DFT results

| formula | symmetry | case | functional | remark | result |
|---|---|---|---|---|---|
| CuIn | P63/mmc | Cd substituting for In, 1 in 12 | PBEsol | doubtful | substitution energy -0.04 eV |
| Pd4NiCuSn2 | Pmmm | neutral Sn-on-Pd antisite (site 1 of 3), 32-atom cell, from the pure elements | r2SCAN+SOC | doubtful: it includes the strain energy of another functional's geometry | defect formation energy 1.66 eV |
| Ga2Nb3Ta3N2 | Cm | - | PET-OMat-S (machine-learned potential) | - | shear modulus (Hill average) 77.57 GPa; Young's modulus (Hill average) 205.5 GPa; highest zone-centre vibration of the computed cell 611.2 cm⁻¹; energy of mixing from Ta3GaN and Nb3GaN in the Cmcm structure -7.177 meV/atom; Poisson's ratio (Hill average) 0.325; longitudinal speed of sound in a polycrystal 5.179 km/s |
| ZrNiSi | P4/nmm | - | r²SCAN | - | lattice constant a 3.768 Å; lattice constant c 6.376 Å; density 6.531 g/cm³; mean distance to the nearest neighbour 2.493 Å; shortest distance between two atoms 2.365 Å |
| Pd2Co3Fe | P3m1 | - | HSEsol | - | density of states within about 0.2 eV of the Fermi level 0.428 states/eV per atom; spin polarisation near the Fermi level -47.10 %; largest spin moment on one atom 3.338 μB |
| Hf2Sb | Fmmm | - | SG4 | - | calculated band gap 0.00 eV |
| Au5Ba4Ge3 | Cm | v_Ba^{0} (next to 6 Au, 1 Ba and 6 Ge), 36-atom cell | HSE06 | - | density of states within about 0.4 eV of the Fermi level 0.322 states/eV per atom |
| V2Ti2ZrN5 (110) | I4/mmm | 6.4 Å film | r2SCAN+rVV10 | - | work function 3.08 eV |
| La3AgAl3Ge2 | P31m | neutral Al interstitial, 27-atom cell | HSE06 | - | density of states within about 0.4 eV of the Fermi level 0.378 states/eV per atom |
| CrSc2H6 (111) | Fm-3m | 11.2 Å film | HSE06 | - | electron affinity 1.91 eV |
| Ti5Ge3 | Fmmm | H_i^{0}, 32-atom cell, Ti-rich | r²SCAN | - | defect formation energy -1.10 eV |
| Al3AuIr2Zr3 (10-10) | P-62m | 18.9 Å film | r²SCAN | - | surface energy 2.20 J/m2 |
| Al3Ga3P4As2 | Pm | v_Ga^{0} (next to 4 P), 24-atom cell, from the pure elements | PBEsol | - | defect formation energy 4.30 eV |
| Ta3Sr2Ba2NaO12 | Fmmm | - | HSE06 | - | mean distance from Sr to its 12 nearest neighbours 2.887 Å |
| BeCd5S3Te3 | Cm | - | PBEsol+D3(BJ) | - | calculated band gap 0.68 eV |
| Ruddlesden-Popper ZrBa2O4 | - | Bi_Ba, 1 in 10 | SCAN+rVV10 | - | calculated widest gap near the Fermi level 1.859 eV; calculated gap between filled and empty levels 0.880 eV |